Simulation summary

With AM05, we obtain for HfZr2S6 in No. 12 (remark: doubtful: it includes the strain energy of another functional's geometry) a ΔH_mix relative to ZrS2 (C2/m) and HfS2 (C2/m) of -0.122 meV per atom.